Calculated properties

monoclinic NbTa$_{10}$(0 0 1) (space group C2/m, monoclinic), 21.3 Å film by HSE => average DOS within approximately ±0.2 eV of the Fermi level 0.989 states/eV per atom
rhombohedral AgPt$_{4}$(0001) (space group R$\bar{3}$m, rhombohedral), 11.6 Å film by r2SCAN+SOC => average DOS within approximately ±0.2 eV of the Fermi level 1.435 states/eV per atom